Calculated properties

one-shot HSE06 on r2SCAN+rVV10 orbitals and geometries predicts that a free-standing (112) film of 5 cation layers cut from tetragonal (P42/nmc) HfO2 (indexed on a 3.6 × 3.6 × 5.2 Å cell, bare, held to its symmetry) (remark: not checked against measurements; keeps its phase only while its symmetry is held; the k-mesh can miss a band edge) has an EA (bulk band edge, mean of both faces) of 1.06 eV.
HSE06 on r2SCAN+rVV10 geometries gives a substrate-free ZrO2 film 6 cation layers thick, cut parallel to the (001) plane of the monoclinic P21/c crystal (exchange of one O for 2 F on both faces, 1 per face per 27 Å² cell) (remark: not checked against measurements; the k-mesh can miss a band edge) an EA (bulk band edge, mean of both faces) of 3.23 eV.